Ba-substituted m-phase ZrO2 (P21/c) with a Ba cation fraction of 6.25% and a compensating O-vacancy fraction of 3.12%, on a (001) polar-phase template at -2% epitaxial strain, in its own energetically favored orientation, one Zr30Ba2O62 quasirandom configuration by r²SCAN+rVV10 -> mean Born effective charge of Ba 2.90 e, mean Born effective charge of Zr 5.28 e, mean Born effective charge of O -2.65 e
cubic boron nitride, O_{N}–H_{i}, charge-state-specific ground-state geometry by DD-r²SCAN (remark: the pair may not be bound; not checked against measurements) -> lowest principal value of the elastic dipole (positive if it expands the crystal) (charge +2, Fermi level at the valence band top) 5.0 eV, middle principal value of the elastic dipole (positive if it expands the crystal) (charge +2, Fermi level at the valence band top) 7.6 eV, highest principal value of the elastic dipole (positive if it expands the crystal) (charge +2, Fermi level at the valence band top) 25.2 eV
product complex for the gas-phase ligand-exchange reaction GeH4 + AlCl3 → GeH3Cl + AlHCl2, multiplicity = 1 by ωB97X-D3(BJ) -> entropy at 298 K and 1 bar relative to the separated reactants -123.0 J/(mol K), total Hirshfeld charge on the first reactant's atoms 0.13 e
Al(CH3)3/Ru(0001) by detailed balance with unit sticking on optB88-vdW//rev-vdW-DF2 (remark: the same calculation in rev-vdW-DF2 missed its lab check on binding energies; some starts fell apart, so it may be short-lived) -> log10 of the desorption rate constant in s⁻¹ (200 °C) 0.1, log10 of the desorption rate constant in s⁻¹ (300 °C) 3.3, log10 of the desorption rate constant in s⁻¹ (400 °C) 5.5
amorphous InZnO_x (In/Zn = 2/1), In atom (with a share of the trapped electrons; neighbours O at 2.03, 2.18, 2.18 and 2.39 Å; nearest metal In at 2.83 Å; 1.65 Å from the defect) at an O vacancy (charge 0; the missing O was bonded to 3 In; nearest metals In at 1.6 Å, In at 2.0 Å, In at 2.3 Å, In at 3.6 Å and In at 3.6 Å) by LAK on r²SCAN geometries (remark: such values missed their lab check, which had only other elements; a learned potential made the glass; it may ionize in a larger cell) -> quadrupole coupling C_Q of ¹¹⁵In -239 MHz, field-gradient asymmetry η 0.56
V2N (P-31m), Co on V's site by RPBE on r²SCAN geometries -> magnetic moment of Co 0.7 μB
dissociation of adsorbed CH3CH2CH2CH2 into CH3CH2CH2CH* and H* on Si-terminated t-WSi2(112) (tetragonal) by rev-vdW-DF2 (remark: this method missed its lab check; the barrier may be too low, as DFT didn't follow the whole path) -> activation barrier from the adsorbed reactant 1.57 eV
anatase TiO2 with 1 In for Ti and 1 Cl for O in 8 formula units, lowest arrangement found, stress-free, space group P1 by r²SCAN+rVV10 (remark: not checked against measurements; functionals give different forms of the anatase cell) -> mean bond length of In 2.084 Å, shortest bond of In 2.042 Å, effective coordination number of In 4.3, largest displacement of In from its ideal site 0.64 Å, mean bond length of Ti 1.906 Å, shortest bond of Ti 1.799 Å
amorphous-Al2O3/β-Ga2O3(-201) stack, Ga atom (bonded to 1 H at 1.74 Å and 3 O at 1.79 to 1.82 Å; bonded to the added H; 0.6 Å into the β-Ga2O3 from the interface) at an O vacancy with added H (charge +1; 1.0 Å into the β-Ga2O3 from the interface) in a stack by HSE06 ΔSCF (remark: atoms' shifts narrowly missed their lab check; one small model of the interface; the glass has partly ordered) -> core-level Ga 2p binding-energy shift (relative to the same atom without the defect) 0.84 eV
[Si(C4H4O5)(OH)2(H2O)](aq), trigonal bipyramidal, singlet, ligand bound by 1 alcohol O and 1 carboxyl O, protonated at carboxyl O; ligand, in any protonation state: L-malate by B3LYP-D4/C-PCM with 12 explicit outer waters -> mean bond length from Si to the ligand's alcohol O 1.670 Å, mean bond length from Si to the ligand's carboxyl O 1.816 Å, mean bond length from Si to hydroxide 1.661 Å, mean bond length from Si to water 1.843 Å, number of hydrogen bonds donated to the outer waters 4, number of hydrogen bonds accepted from the outer waters 6
bare W(110), reaction [C2H6N]* + Ru(EtCp)2 → EtCp* + [C2H6N]Ru(EtCp) (Ru(EtCp)2 = bis(ethylcyclopentadienyl)ruthenium) at a full inhibitor layer of bis(dimethylamino)dimethylsilane (bound by SiMe2(NMe2)2 → SiC4H12N* + C2H6N*; 1.3 per nm²), 1.48 nm² cell, gas at 10 Pa by transition-state theory on optB88-vdW//r²SCAN+rVV10 (remark: not checked against measurements; from a constrained structure, not a true saddle; the final products' energy is unknown; with estimated vibrations) -> log10 of the net rate per site in s⁻¹, ignoring competing reactions (150 °C) -45.4, log10 of the net rate per site in s⁻¹, ignoring competing reactions (250 °C) -37.1, log10 of the net rate per site in s⁻¹, ignoring competing reactions (350 °C) -31.4
gaseous Sb(OEt)2⁻, singlet, anion of: diethoxoantimony by ωB97X-D3(BJ) -> shortest Sb-O distance (center to ligand) 2.032 Å, longest Sb-O distance (center to ligand) 2.039 Å, O-Sb-O angle 95 degrees